Computed values

the study of adsorption in BEEF-vdW (on RPBE's structures) predicts that the (011) facet of orthorhombic Zr₆C₂O (No. 58) has a BEEF-vdW ensemble spread of the H* binding energy of 0.13 eV. the study of adsorption in BEEF-vdW (on RPBE's structures) gives the (211) surface of Nb4CoSi (P4/mcc) a BEEF-vdW ensemble spread of the H* binding energy of 0.06 eV. the study of adsorption in BEEF-vdW (on RPBE's structures) predicts that the (100) surface of rock-salt NbC (Fm-3m) has a BEEF-vdW ensemble spread of the H* binding energy of 0.09 eV, a BEEF-vdW ensemble standard deviation of the OH adsorption energy of 0.28 eV and a standard deviation of E_ads(H) − E_ads(OH) over the BEEF-vdW ensemble of 0.25 eV. the study of adsorption in BEEF-vdW (on RPBE's structures) gives the (100) facet of cubic barium platinum germanide (BaPt₄Ge₁₂) (No. 204) (slab: large) a BEEF-vdW ensemble spread of the H* binding energy of 0.15 eV, a BEEF-vdW ensemble standard deviation of the CO adsorption energy of 0.15 eV and a standard deviation of E_ads(H) − E_ads(CO) over the BEEF-vdW ensemble of 0.26 eV. the study of adsorption in BEEF-vdW (on RPBE's structures) predicts that the (010) facet of orthorhombic TiGeSi (No. 63) has a BEEF-vdW ensemble spread of the H* binding energy of 0.14 eV. the study of adsorption in BEEF-vdW (on RPBE's structures) gives the (111) facet of cubic gold antimonide (Au₇Sb) (No. 225) a BEEF-vdW ensemble spread of the H* binding energy of 0.14 eV, a BEEF-vdW ensemble standard deviation of the OOH adsorption energy of 0.47 eV and a standard deviation of E_ads(H) − E_ads(OOH) over the BEEF-vdW ensemble of 0.52 eV. the study of adsorption in BEEF-vdW (on RPBE's structures) gives the (150) facet of orthorhombic MoSiB (No. 63) a BEEF-vdW ensemble spread of the H* binding energy of 0.08 eV, a BEEF-vdW ensemble standard deviation of the CO adsorption energy of 0.11 eV and a standard deviation of E_ads(H) − E_ads(CO) over the BEEF-vdW ensemble of 0.09 eV. the study of adsorption in BEEF-vdW (on RPBE's structures) predicts that the (100) facet of cubic titanium molybdenum nitride (Ti₇MoN₈) (No. 225) has a BEEF-vdW ensemble spread of the H* binding energy of 0.18 eV. the study of adsorption in BEEF-vdW (on RPBE's structures) predicts that the (010) facet of orthorhombic zirconium gallium carbide (Zr₃GaC) (No. 63) has a BEEF-vdW ensemble spread of the H* binding energy of 0.10 eV. the study of adsorption in BEEF-vdW (on RPBE's structures) gives the (211) facet of cubic Nb-Au compound Nb₃Au (No. 223) a BEEF-vdW ensemble spread of the H* binding energy of 0.06 eV. the study of adsorption in BEEF-vdW (on RPBE's structures) gives the (110) facet of cubic Li-Rh-Bi compound LiRh₂Bi (No. 225) a BEEF-vdW ensemble spread of the H* binding energy of 0.11 eV, a BEEF-vdW ensemble standard deviation of the OOH adsorption energy of 0.46 eV and a standard deviation of E_ads(H) − E_ads(OOH) over the BEEF-vdW ensemble of 0.38 eV. the study of adsorption in BEEF-vdW (on RPBE's structures) gives the (10-11) surface of Pd3Ge4 (R-3m) (slab: large) a BEEF-vdW ensemble spread of the H* binding energy of 0.19 eV, a BEEF-vdW ensemble standard deviation of the CO adsorption energy of 0.14 eV and a standard deviation of E_ads(H) − E_ads(CO) over the BEEF-vdW ensemble of 0.15 eV. the study of adsorption in BEEF-vdW (on RPBE's structures) gives the (130) facet of orthorhombic titanium zinc oxide (Ti₃ZnO) (No. 63) a BEEF-vdW ensemble spread of the H* binding energy of 0.08 eV. the study of adsorption in BEEF-vdW (on RPBE's structures) predicts that the (111) surface of Ni7Si (Fm-3m) has a BEEF-vdW ensemble spread of the H* binding energy of 0.08 eV, a BEEF-vdW ensemble spread of the S* binding energy of 0.18 eV and a spread of the difference between the H* and S* binding energies across the BEEF-vdW ensemble of 0.14 eV. the study of adsorption in BEEF-vdW (on RPBE's structures) gives the (112̄1) facet of hexagonal Sr-Au compound SrAu₅ (No. 191) a BEEF-vdW ensemble spread of the H* binding energy of 0.15 eV, a BEEF-vdW ensemble standard deviation of the OOH adsorption energy of 0.46 eV and a standard deviation of E_ads(H) − E_ads(OOH) over the BEEF-vdW ensemble of 0.53 eV. the study of adsorption in BEEF-vdW (on RPBE's structures) gives the (111) facet of cubic Mo-Pt compound MoPt₃ (No. 221) a BEEF-vdW ensemble spread of the H* binding energy of 0.13 eV, a BEEF-vdW ensemble spread of the O* binding energy of 0.27 eV and a spread of the difference between the H* and O* binding energies across the BEEF-vdW ensemble of 0.38 eV.